Computed values

| Crystal | Space group | System | Method | Remark | Substitutional energy [eV] |
|---|---|---|---|---|---|
| cubic Laves phase NbCo2 | - | substitutional Bi impurity at the Nb site, 1 in 8 | OFR2 | - | 1.64 |
| Au4In3Sb | I4/mmm | Ag substituting for In (site 1 of 2), 1 in 12 | r²SCAN | - | 0.78 |
| La2Ag2Al3 | C2/m | substitutional Ga impurity at the Al site (5-fold site), 1 in 12 | MACE-MPA-0 (machine-learned potential) | - | -0.23 |
| Zr2TiS6 | P-3m1 | substitutional P impurity at the S site (site 2 of 3), 1 in 24 | DFT-LDA | doubtful: it includes the strain energy of another functional's geometry | 2.47 |
| tellurium | P3_121 | Cu on a lattice site, 1 in 27 | PBEsol+D3(BJ) | doubtful: it includes the strain energy of another functional's geometry | 0.73 |
| MoPt2Si3 | Pmc21 | Ni substituting for Pt (10-fold site), 1 in 8 | r²SCAN | - | 0.60 |
| K2CdO2 | Pbcn | substitutional Cs impurity at the K site, 1 in 16 | AM05 | doubtful: it includes the strain energy of another functional's geometry | 0.12 |
| FeSi2 | Cmce | Cr substituting for Fe (site 2 of 2), 1 in 8 | AM05 | doubtful: it includes the strain energy of another functional's geometry | 1.48 |
| Zr2PdAu | P4/mmm | substitutional Cu impurity at the Au site, 1 in 8 | HSE | - | 0.93 |
| CsCl-type IrAl | - | substitutional Zr impurity at the Ir site, 1 in 16 | PET-OMat-S (machine-learned potential) | - | 2.75 |
| strontium tungstate | C2/c | substitutional Ni impurity at the W site, 1 in 4 | HSE | doubtful: it includes the strain energy of another functional's geometry | 11.42 |
| BaCaZn | P4/nmm | substitutional Cu impurity at the Zn site, 1 in 8 | PET-OMat-S (machine-learned potential) | - | 0.53 |
| CuIn3P2S2 | P-4m2 | substitutional Bi impurity at the S site, 1 in 8 | r²SCAN | - | 2.23 |
| Ca2RuIrSn4 | Amm2 | substitutional Fe impurity at the Ir site, 1 in 4 | r²SCAN+rVV10 | doubtful: it includes the strain energy of another functional's geometry | 1.64 |
| TaNbCo3Cu | R3m | substitutional Ti impurity at the Ta site, 1 in 4 | r²SCAN | - | -0.28 |
| La2BiO2 | I4/mmm | C substituting for O, 1 in 10 | HSE | - | 8.61 |
| BaPdAg2Ga4 | R-3m | Cu substituting for Pd, 1 in 4 | MACE-MPA-0 (machine-learned potential) | - | 1.15 |
| Sr2Au3AgAl4 | C222 | substitutional Ga impurity at the Al site (site 3 of 3), 1 in 12 | PET-OMAD-S (machine-learned potential) | - | -0.06 |
| barium uranate | Pbcm | substitutional Sr impurity at the Ba site, 1 in 4 | SevenNet-0 (machine-learned potential) | - | 0.16 |
| delafossite silver indium oxide | - | substitutional Ga impurity at the Ag site, 1 in 7 | WC | doubtful: it includes the strain energy of another functional's geometry | -0.90 |
| Pd2AgZn | Fm-3m | Co substituting for Pd, 1 in 16 | MACE-MPA-0 (machine-learned potential) | - | 1.51 |
| Ba3Pd7Ag2 | C2/m | substitutional In impurity at the Ag site, 1 in 6 | HSE | - | -0.76 |
| CaCuO2 | P4/mmm | In substituting for Ca, 1 in 8 | TM | doubtful: it includes the strain energy of another functional's geometry | 3.24 |
| Sr2Cu4ZnSi3 | C222 | substitutional As impurity at the Si site (4-fold site), 1 in 9 | GGA-PBEsol | - | -0.43 |
| BaCuAlSi2 | I-4m2 | substitutional Zn impurity at the Si site, 1 in 10 | GGA-PBEsol | - | 0.17 |
| Ba3V2O8 | R-3m | Rh substituting for V, 1 in 4 | GGA-PBEsol | - | 8.66 |
| NaCa2AgBr6 | R3 | substitutional In impurity at the Ca site (site 1 of 2), 1 in 6 | r²SCAN | - | 4.77 |
| BaCu2Ga5 | Immm | substitutional Co impurity at the Cu site, 1 in 8 | r²SCAN | - | -0.07 |
| UCoGa5 | P4/mmm | substitutional Ni impurity at the Co site, 1 in 4 | DFT-LDA | - | 0.05 |
| FeSn2 | Fmmm | Y substituting for Sn (site 1 of 2), 1 in 24 | SevenNet-0 (machine-learned potential) | - | -1.71 |
| V2Mn3CoSi2 | R3m | substitutional Pt impurity at the Co site, 1 in 4 | SevenNet-l3i5 (machine-learned potential) | - | 0.48 |
| silver metavanadate | P1 | substitutional Zn impurity at the Ag site (site 2 of 4), 1 in 8 | r²SCAN+D3(BJ)-ATM | doubtful: it includes the strain energy of another functional's geometry | -1.16 |